With DFT (r2SCAN), we obtain for tantalum vanadium carbide (TaVC2) in R-3m a Ta 5d projected DOS at the Fermi level (states/eV per Ta atom) of 0.23, a V 3d projected DOS at the Fermi level (states/eV per V atom) of 0.91 and a C 2p projected DOS at the Fermi level (states/eV per C atom) of 0.12.